First-principles data

Cr replacing Si (Cr<sub>Si</sub>) in 4H-silicon carbide (4H polytype, charge 0, spin 1, on the quasi-cubic site of Si, about C3v symmetry, nucleus: C with 4 Si at 1.89 to 1.90 Å, 3.11 Å from the atom with the most spin) was studied in HSE06 hybrid DFT, where its principal ¹³C hyperfine coupling constant of smallest magnitude equals 1.26 MHz, its middle principal component of the carbon-13 HFC tensor (ordered by magnitude) equals -1.45 MHz, its ¹³C hyperfine tensor eigenvalue with the largest absolute value equals -1.45 MHz and its core-polarization contribution to the ¹³C isotropic hyperfine coupling constant equals 0.44 MHz.